1. surface reaction CH3CH2C(O)CHCCHCH(ads) + O(ads) → CH3CH2C(O)CHCCHC(ads) + OH(ads) on Ir(211): rev-vdW-DF2 (remark: not checked against measurements) reaction energy with each species adsorbed separately 0.01 eV
2. the reaction Me-amd* + H2O2* → HMe-amd* + OOH* on Cu(111), HMe-amd: N,N'-dimethylacetamidine, Me-amd: N,N'-dimethylacetamidinate: rev-vdW-DF2 (remark: not checked against measurements) reaction energy with each species adsorbed separately -0.12 eV
3. reaction Ti(CH3CH(CH3)O)3* → Ti(CH3CH(CH3)O)2* + CH3CH(CH3)O* on Si-terminated C54-TiSi2(111): rev-vdW-DF2 (remark: this method puts whole depositions too far uphill) reaction energy with each species adsorbed separately 0.46 eV
4. reaction dmbd* → CH3C(CH)C(CH2)CH3* + H* on Ru/Si-terminated CsCl-type RuSi(110), dmbd: 2,3-dimethylbutadiene: r2SCAN+rVV10//rev-vdW-DF2 (remark: not checked against measurements) reaction energy with each species adsorbed separately 0.42 eV
5. H-transfer step from adsorbed MoO2(C2H5)F to the Mo(110) surface, MoO2(C2H5)F* → MoO2(C2H4)F* + H*: RPBE//rev-vdW-DF2 (remark: this method puts whole depositions too far uphill) reaction energy with each species adsorbed separately -0.57 eV
6. amorphous TiO2 with 4.1 OH per nm², reaction OH* + aniline → NHPh* + H2O, 1.46 nm² cell: rev-vdW-DF2//r2SCAN+rVV10 (remark: not checked against measurements; one patch of a glass that a learned potential made) ΔE_rxn (separated reactants → adsorbed products) -0.63 eV, reaction energy from the separated reactants to the separated products 0.08 eV, E_des of the gaseous product 0.71 eV
7. reaction W((CH3)3CN)2(N(CH3)2)* → W((CH3)3CN)2* + N(CH3)2* on Si-terminated tetragonal WSi2(112): r2SCAN+rVV10//rev-vdW-DF2 (remark: this method puts whole depositions too far uphill) reaction energy with each species adsorbed separately -0.65 eV
8. (2×1)-reconstructed Si(100) surface with each dimer atom capped by a single H, etch step (*Si)2(*SiH)SiH + H(g) → (*Si)(*SiH)SiH2 + *Si (H• breaking the Si-Si back bond; doped with P; P in place of a subsurface Si, two bonds from the site), 1.18 nm² cell: RPBE//r2SCAN+rVV10 (remark: not checked against measurements; a state is metallic, and so sensitive to the k-mesh; for very heavy doping, and the dopant's effect is uncertain by about 0.1 eV) E(product) − E(separated reactants) -1.77 eV
9. bare W(110), reaction BuSH → C4H9* + S* + H* (in which further bonds part too; BuSH = butanethiol), 1.13 nm² cell: rev-vdW-DF2//r2SCAN+rVV10 (remark: not checked against measurements; other bonds change too) adsorbed-product state energy with respect to the isolated reactants (with annealing of the surface) -4.87 eV
10. AlBr* dissociation to Al* and Br* on Al-terminated Al3Ti(110): r2SCAN+rVV10//rev-vdW-DF2 (remark: this method puts whole depositions too far uphill) reaction energy with each species adsorbed separately 0.28 eV
11. the reaction cyclo[CH2CH2CH2CH2CH2CH2CH2CH]* → cyclo[CH2CH2CH2CH2CH2CH2CHCH]* + H* on Rh(211): optB88-vdW//rev-vdW-DF2 (remark: not checked against measurements) reaction energy with each species adsorbed separately -0.58 eV
12. Y2O3 (amorphous), reaction Y-O + HF → Y-F + H-O of one molecule with one Y-O bond, at one 3.91 Å bond picked for a low transition state, with the attacked Y bonded to 5 O, and the leaving O to 3 Y at angles of 81°, 89° and 136° to the bond: PBE0-D3(BJ) on r2SCAN+rVV10 geometries (remark: the same calculation in r2SCAN+rVV10 missed its lab check on reaction energies; a learned potential made the glass; other bonds change too; the search is unsure in glasses with a metal; the molecule falls apart with no barrier; the attacked bond doesn't fully break; counted from a lower form of the glass) energy of the product minus that of the free molecule plus the empty glass -1.95 eV
13. Cl atom transfer from adsorbed SiCl3F to the Si-terminated Mo3Si(110) surface, leaving SiCl2F*: rev-vdW-DF2 (remark: not checked against measurements) reaction energy with each species adsorbed separately -1.11 eV
14. the reaction HiPr-amd* → iPr-amd* + H* on Co/Si-terminated CoSi2(110), HiPr-amd: N,N'-diisopropylacetamidine, iPr-amd: N,N'-diisopropylacetamidinate: r2SCAN+rVV10//rev-vdW-DF2 (remark: not checked against measurements) reaction energy with each species adsorbed separately -0.20 eV
15. elementary step Ir(CH3NC(CH3)NCH2)(CO)2* → Ir(CO)2* + CH3NC(CH3)NCH2* over Al–Ir-terminated IrAl(110): r2SCAN+rVV10//rev-vdW-DF2 (remark: this method puts whole depositions too far uphill) reaction energy with each species adsorbed separately -0.68 eV
16. a-SiN:H with 20 at.% H (Si44N62H26 model), reaction Si-H + HF → Si-F + H2 of one molecule with one Si-H bond, at one 1.49 Å bond picked as typical, with the attacked Si bonded to 1 H and 3 N, and the leaving H to 1 Si: r2SCAN+rVV10 (remark: this method missed its lab check on reaction energies; the glass is a bond-switching model) reaction energy ΔE (from the isolated molecule and bare glass, byproduct released as gas, negative if favorable) -1.58 eV